Simulation summary

Calculations on AlGaHg2 [C2/m] with PBEsol+D3 (remark: doubtful) yield a Fermi velocity averaged over the Fermi surface of 11.41 10⁵ m/s. With MS-B86bl, we obtain for SnPtPd2 [P4/mmm] (biaxial ε∥ = -3%, (001) plane) a Fermi velocity averaged over the Fermi surface of 2.672 10⁵ m/s, a strain energy Es of 28.30 meV/atom and a mean in-plane stress σ∥ (positive = tensile) of -9.425 GPa. With optB86b-vdW+U, we obtain for AuEuGe [P-6m2] a Fermi velocity averaged over the Fermi surface of 5.823 10⁵ m/s, a DOS spin polarization near EF of 10.39 % and a max. atomic spin moment ms of 6.717 μ_B. Calculations on SrPdCu2 [R-3m] with r2SCAN yield a Fermi velocity averaged over the Fermi surface of 6.764 10⁵ m/s, an orientationally averaged unscreened plasma frequency of 5.613 eV, an intraband plasma frequency ωp (E ∥ ab) of 6.340 eV, a Drude plasma energy ħω_p along the c axis of 3.756 eV, a product of resistivity and electron mean free path, averaged over directions of 12.75 10⁻¹⁶ Ω m² and an in-plane ρλ product of 10.12 10⁻¹⁶ Ω m². Calculations on beta″-Al3Mg with PBEsol (remark: doubtful) yield a Fermi velocity averaged over the Fermi surface of 12.77 10⁵ m/s. Calculations on AgHfGe [P-6m2] with rev-vdW-DF2 (remark: doubtful) yield a Fermi velocity averaged over the Fermi surface of 2.752 10⁵ m/s. With WC, we obtain for Cu2SbTe [P-6m2] (remark: doubtful) a Fermi velocity averaged over the Fermi surface of 8.159 10⁵ m/s. With LDA, we obtain for AuTi3 [I4/mmm] (remark: doubtful) a Fermi velocity averaged over the Fermi surface of 1.748 10⁵ m/s. Calculations on Al3Ir [P-3m1] with HSE06 (remark: doubtful) yield a Fermi velocity averaged over the Fermi surface of 5.684 10⁵ m/s. With r2SCAN, we obtain for SnCuZr2 [P4/mmm] (using the Ti2CuSn cell parameters) (remark: doubtful) a Fermi velocity averaged over the Fermi surface of 3.628 10⁵ m/s. Calculations on ZrZnAl2 [P4/mmm] with LDA (remark: doubtful) yield a Fermi velocity averaged over the Fermi surface of 8.184 10⁵ m/s. Calculations on Ag3Cu [P4/mmm] with HSE03 (remark: doubtful) yield a Fermi velocity averaged over the Fermi surface of 13.66 10⁵ m/s. Calculations on SnRh [P63/mmc] with WC (remark: doubtful) yield a Fermi velocity averaged over the Fermi surface of 7.776 10⁵ m/s. With HSE06, we obtain for RuMnNb2 [Fm-3m] a Fermi velocity averaged over the Fermi surface of 4.995 10⁵ m/s, a Voigt–Reuss–Hill shear modulus of 106.8 GPa, a VRH Young's modulus of 280.2 GPa, a C11 of 415.4 GPa, a C12 of 164.3 GPa and a C44 of 95.85 GPa. Calculations on CdPt [P4/nmm] with HSE06 (remark: doubtful) yield a Fermi velocity averaged over the Fermi surface of 7.980 10⁵ m/s. With HISS, we obtain for Ba3Y [P-6m2] (remark: doubtful) a Fermi velocity averaged over the Fermi surface of 1.606 10⁵ m/s. With r2SCAN, we obtain for SrAgLaIn [P4mm] (remark: doubtful) a Fermi velocity averaged over the Fermi surface of 3.144 10⁵ m/s. With WC, we obtain for MoGeO2 [R-3m] (uniaxially strained by -1% along [11-20]) a Fermi velocity averaged over the Fermi surface of 6.181 10⁵ m/s. Calculations on Ti2N (dititanium nitride) [P-3m1] (using the Hf2N cell parameters) with LDA yield a Fermi velocity averaged over the Fermi surface of 1.893 10⁵ m/s. Calculations on AgPtZn2 [P4/mmm] with r2SCAN+SOC (remark: doubtful) yield a Fermi velocity averaged over the Fermi surface of 9.859 10⁵ m/s. Calculations on AgCu [P4/nmm] with vdW-DF3-opt1 (remark: doubtful) yield a Fermi velocity averaged over the Fermi surface of 10.88 10⁵ m/s. Calculations on kotulskite (PdTe) [P63/mmc] (+2.4% uniaxial strain along [1-100], other dimensions held) with HSE06 (remark: doubtful) yield a Fermi velocity averaged over the Fermi surface of 6.767 10⁵ m/s. With HSE03, we obtain for NiBa [P63/mmc] (remark: doubtful) a Fermi velocity averaged over the Fermi surface of 4.184 10⁵ m/s. With HSE06, we obtain for Cu2NiPt [I4/mmm] (remark: doubtful) a Fermi velocity averaged over the Fermi surface of 6.122 10⁵ m/s. With PBEsol, we obtain for RuPtGa2 [P4/mmm] (remark: doubtful) a Fermi velocity averaged over the Fermi surface of 5.365 10⁵ m/s. With vdW-DF2, we obtain for Al2CuIr [P-6m2] (using the NiCuAl2 cell parameters) (remark: doubtful) a Fermi velocity averaged over the Fermi surface of 5.492 10⁵ m/s. With HSE06, we obtain for GaCu2Si [P4/mmm] (using the Ni2GaSi cell parameters) (remark: doubtful) a Fermi velocity averaged over the Fermi surface of 10.39 10⁵ m/s. With OFR2, we obtain for TaHf2N [Cmmm] (using the Hf2ZrN cell parameters) (remark: doubtful) a Fermi velocity averaged over the Fermi surface of 3.722 10⁵ m/s. With TM, we obtain for ZnAu2Mg [P4/mmm] (remark: doubtful) a Fermi velocity averaged over the Fermi surface of 13.13 10⁵ m/s. With optB86b-vdW, we obtain for Cu3Ru [Cmmm] (remark: doubtful) a Fermi velocity averaged over the Fermi surface of 5.484 10⁵ m/s. With r2SCAN+SOC, we obtain for Sr2Au [I4/mmm] a Fermi velocity averaged over the Fermi surface of 4.222 10⁵ m/s. With HSE06, we obtain for GaMo2Ti [P4/mmm] (remark: doubtful) a Fermi velocity averaged over the Fermi surface of 5.629 10⁵ m/s.